DFT results

Zn3GeTe2F6 (C2) was studied in r2SCAN shifted to the HSE06 gap, where its onset of direct absorption at 1 per μm equals 3.03 eV, its calculated onset above band gap equals 0.04 eV, its onset of direct absorption at 10 per μm equals 3.82 eV, its direct absorption at 589 nm equals 0.00 per μm and its efficiency of an ideal solar cell 0.5 μm thick by direct absorption equals 4.1 %.
NpH2Br6 (Pnnm) was studied in r2SCAN+rVV10 shifted to the HSE06 gap, where its onset of direct absorption at 1 per μm equals 2.82 eV, its calculated onset above band gap equals 0.04 eV, its onset of direct absorption at 10 per μm equals 3.83 eV, its direct absorption at 589 nm equals 0.00 per μm and its efficiency of an ideal solar cell 0.5 μm thick by direct absorption equals 4.1 %.
Within r2SCAN+rVV10 shifted to the HSE06 gap, orthorhombic CsLaMnS3 (Cmcm) is found to have an onset of direct absorption at 1 per μm of 3.31 eV, a calculated onset above band gap of 0.24 eV, an onset of direct absorption at 10 per μm of 3.75 eV, a direct absorption at 589 nm of 0.00 per μm and an efficiency of an ideal solar cell 0.5 μm thick by direct absorption of 2.1 %.
Rb2Pt(IO3)6 (R-3) was studied in r2SCAN shifted to the HSE06 gap, where its onset of direct absorption at 1 per μm equals 4.13 eV, its calculated onset above band gap equals 0.07 eV, its onset of direct absorption at 10 per μm equals 4.57 eV, its direct absorption at 589 nm equals 0.00 per μm and its efficiency of an ideal solar cell 0.5 μm thick by direct absorption equals 0.0 %.
Within r2SCAN+rVV10 shifted to the HSE06 gap, C15H12N4 (P-1) is found to have an onset of direct absorption at 1 per μm of 4.62 eV, a calculated onset above band gap of 0.13 eV, an onset of direct absorption at 10 per μm of 4.86 eV, a direct absorption at 589 nm of 0.00 per μm and an efficiency of an ideal solar cell 0.5 μm thick by direct absorption of 0.0 %.
Within r2SCAN+rVV10 shifted to the HSE06 gap, orthorhombic C4H6AgN3O5 (Pnma) is found to have an onset of direct absorption at 1 per μm of 4.48 eV, a calculated onset above band gap of 0.27 eV, an onset of direct absorption at 10 per μm of 5.37 eV, a direct absorption at 589 nm of 0.00 per μm and an efficiency of an ideal solar cell 0.5 μm thick by direct absorption of 0.0 %.
monoclinic C10H10CoN12O2 (P21/c) was studied in r2SCAN+rVV10 shifted to the HSE06 gap, where its onset of direct absorption at 1 per μm equals 3.81 eV, its calculated onset above band gap equals 0.21 eV, its onset of direct absorption at 10 per μm equals 3.94 eV, its direct absorption at 589 nm equals 0.00 per μm and its efficiency of an ideal solar cell 0.5 μm thick by direct absorption equals 0.3 %.
orthorhombic BaCdF4 (Cmc21) was studied in r2SCAN shifted to the HSE06 gap, where its onset of direct absorption at 1 per μm equals 6.86 eV, its calculated onset above band gap equals 0.91 eV, its onset of direct absorption at 10 per μm equals 7.43 eV, its direct absorption at 589 nm equals 0.00 per μm and its efficiency of an ideal solar cell 0.5 μm thick by direct absorption equals 0.0 %.
Within r2SCAN shifted to the HSE06 gap, monoclinic Ca5Ge2N6 (C2/c) is found to have an onset of direct absorption at 1 per μm of 3.58 eV, a calculated onset above band gap of 0.39 eV, an onset of direct absorption at 10 per μm of 4.00 eV, a direct absorption at 589 nm of 0.00 per μm and an efficiency of an ideal solar cell 0.5 μm thick by direct absorption of 1.1 %.
tetragonal LiAgCl2 (P-4m2) was studied in r2SCAN shifted to the HSE06 gap, where its onset of direct absorption at 1 per μm equals 4.12 eV, its calculated onset above band gap equals 0.05 eV, its onset of direct absorption at 10 per μm equals 6.00 eV, its direct absorption at 589 nm equals 0.00 per μm and its efficiency of an ideal solar cell 0.5 μm thick by direct absorption equals 0.0 %.
Within r2SCAN shifted to the HSE06 gap, trigonal HgTiMoO6 (P3) is found to have an onset of direct absorption at 1 per μm of 3.42 eV, a calculated onset above band gap of 0.37 eV, an onset of direct absorption at 10 per μm of 3.82 eV, a direct absorption at 589 nm of 0.00 per μm and an efficiency of an ideal solar cell 0.5 μm thick by direct absorption of 1.5 %.
trigonal CsHoMgCl6 (P312) was studied in r2SCAN+rVV10 shifted to the HSE06 gap (remark: 4f levels left out), where its onset of direct absorption at 1 per μm equals 6.84 eV, its calculated onset above band gap equals 0.03 eV, its onset of direct absorption at 10 per μm equals 6.96 eV, its direct absorption at 589 nm equals 0.00 per μm and its efficiency of an ideal solar cell 0.5 μm thick by direct absorption equals 0.0 %.
orthorhombic NdMoO4Cl (Pbam) was studied in r2SCAN shifted to the HSE06 gap (remark: 4f levels left out), where its onset of direct absorption at 1 per μm equals 4.49 eV, its calculated onset above band gap equals 0.69 eV, its onset of direct absorption at 10 per μm equals 5.20 eV, its direct absorption at 589 nm equals 0.00 per μm and its efficiency of an ideal solar cell 0.5 μm thick by direct absorption equals 0.0 %.
trigonal Ba3CaSb2O9 (P-3m1) was studied in r2SCAN shifted to the HSE06 gap, where its onset of direct absorption at 1 per μm equals 3.42 eV, its calculated onset above band gap equals 0.65 eV, its onset of direct absorption at 10 per μm equals 4.72 eV, its direct absorption at 589 nm equals 0.00 per μm and its efficiency of an ideal solar cell 0.5 μm thick by direct absorption equals 1.5 %.
triclinic La2MoO4(SeO3)2 (P-1) was studied in r2SCAN shifted to the HSE06 gap, where its onset of direct absorption at 1 per μm equals 4.94 eV, its calculated onset above band gap equals 0.35 eV, its onset of direct absorption at 10 per μm equals 5.48 eV, its direct absorption at 589 nm equals 0.00 per μm and its efficiency of an ideal solar cell 0.5 μm thick by direct absorption equals 0.0 %.
tetragonal Sr2ZrTiO6 (P4mm) was studied in r2SCAN shifted to the HSE06 gap, where its onset of direct absorption at 1 per μm equals 4.07 eV, its calculated onset above band gap equals 0.61 eV, its onset of direct absorption at 10 per μm equals 4.96 eV, its direct absorption at 589 nm equals 0.00 per μm and its efficiency of an ideal solar cell 0.5 μm thick by direct absorption equals 0.0 %.
Within r2SCAN shifted to the HSE06 gap, tetragonal SrCu2(BO3)2 (SCBO) (I4/mcm) is found to have an onset of direct absorption at 1 per μm of 3.99 eV, a calculated onset above band gap of 0.14 eV, an onset of direct absorption at 10 per μm of 3.99 eV, a direct absorption at 589 nm of 0.00 per μm and an efficiency of an ideal solar cell 0.5 μm thick by direct absorption of 0.0 %.
Within r2SCAN shifted to the HSE06 gap, monoclinic NaAgAs2O6 (C2/c) is found to have an onset of direct absorption at 1 per μm of 3.58 eV, a calculated onset above band gap of 0.60 eV, an onset of direct absorption at 10 per μm of 5.35 eV, a direct absorption at 589 nm of 0.00 per μm and an efficiency of an ideal solar cell 0.5 μm thick by direct absorption of 1.3 %.
triclinic KPuSn2F8 (P-1) was studied in r2SCAN shifted to the HSE06 gap, where its onset of direct absorption at 1 per μm equals 5.99 eV, its calculated onset above band gap equals 2.35 eV, its onset of direct absorption at 10 per μm equals 6.76 eV, its direct absorption at 589 nm equals 0.00 per μm and its efficiency of an ideal solar cell 0.5 μm thick by direct absorption equals 0.0 %.
Li2CdGeS4 (Pmn21) was studied in r2SCAN shifted to the HSE06 gap, where its onset of direct absorption at 1 per μm equals 3.55 eV, its calculated onset above band gap equals 0.09 eV, its onset of direct absorption at 10 per μm equals 4.20 eV, its direct absorption at 589 nm equals 0.00 per μm and its efficiency of an ideal solar cell 0.5 μm thick by direct absorption equals 1.1 %.
CsCu2AtCl2 (P21/m) was studied in r2SCAN shifted to the HSE06 gap with spin–orbit coupling, where its onset of direct absorption at 1 per μm equals 2.93 eV, its calculated onset above band gap equals 0.14 eV, its onset of direct absorption at 10 per μm equals 3.71 eV, its direct absorption at 589 nm equals 0.00 per μm and its efficiency of an ideal solar cell 0.5 μm thick by direct absorption equals 5.3 %.
tetragonal NaYCr2O8 (I-4m2) was studied in r2SCAN shifted to the HSE06 gap, where its onset of direct absorption at 1 per μm equals 3.67 eV, its calculated onset above band gap equals 0.16 eV, its onset of direct absorption at 10 per μm equals 4.11 eV, its direct absorption at 589 nm equals 0.00 per μm and its efficiency of an ideal solar cell 0.5 μm thick by direct absorption equals 0.6 %.
Within r2SCAN+rVV10 shifted to the HSE06 gap, monoclinic SeO2 (selenium(IV) oxide) (Cc) is found to have an onset of direct absorption at 1 per μm of 4.70 eV, a calculated onset above band gap of 0.31 eV, an onset of direct absorption at 10 per μm of 4.92 eV, a direct absorption at 589 nm of 0.00 per μm and an efficiency of an ideal solar cell 0.5 μm thick by direct absorption of 0.0 %.
Within r2SCAN+rVV10 shifted to the HSE06 gap, orthorhombic CsKEu2I6 (Amm2) is found to have an onset of direct absorption at 1 per μm of 3.41 eV, a calculated onset above band gap of 0.10 eV, an onset of direct absorption at 10 per μm of 4.17 eV, a direct absorption at 589 nm of 0.00 per μm and an efficiency of an ideal solar cell 0.5 μm thick by direct absorption of 1.7 %.